DFT results

Al solute at the Σ9 (114)[1-10] STGB in bcc W, substitutional at W site, 1.17 solute atoms/nm²
functional: PBEsol + Landauer transport
remark: the same calculation in r2SCAN missed its lab check on pure metals' clean boundaries; the functionals differ widely on the added resistance; may not be converged
additional specific resistance due to the solute: 0.030 fΩ m²
specific resistance: 1.26 fΩ m²
average reflection probability R: 54.6 %
area-normalised Landauer conductance, G/A: 0.4332 ×10¹⁵ S/m²

Mn substituting for Ni at the Σ5 (210)[001] symmetric tilt grain boundary in CsCl-type NiAl, 5.45 solute atoms per nm²
functional: LDA + Landauer transport
remark: the same calculation in r2SCAN missed its lab check on pure metals' clean boundaries; the solute changed the boundary's structure; what a magnetic solute adds depends strongly on the functional; may not be converged
additional specific resistance due to the solute: 0.106 fΩ m²
specific resistance: 0.880 fΩ m²
average reflection probability R: 47.4 %
area-normalised Landauer conductance, G/A: 0.5386 ×10¹⁵ S/m²

hcp-Ru Σ7 (0001) twist GB with Ni at the boundary, substitutional at Ru site, 2.26 solute atoms/nm²
functional: r2SCAN + Landauer transport
remark: this method missed its lab check on pure metals' clean boundaries; the solute changed the boundary's structure; may not be converged
additional specific resistance due to the solute: 0.007 fΩ m²
specific resistance: 0.635 fΩ m²
average reflection probability R: 51.7 %
area-normalised Landauer conductance, G/A: 0.8146 ×10¹⁵ S/m²

CsCl-type RuAl Σ3 (111)[1-10] symmetric tilt boundary with Ta replacing Al, 6.49 solute atoms/nm²
functional: r2SCAN + Landauer transport
remark: this method missed its lab check on pure metals' clean boundaries; the solute hardly binds there; the solute's site lies off the boundary plane; may not be converged
additional specific resistance due to the solute: 0.55 fΩ m²
specific resistance: 2.05 fΩ m²
average reflection probability R: 74.0 %
area-normalised Landauer conductance, G/A: 0.3609 ×10¹⁵ S/m²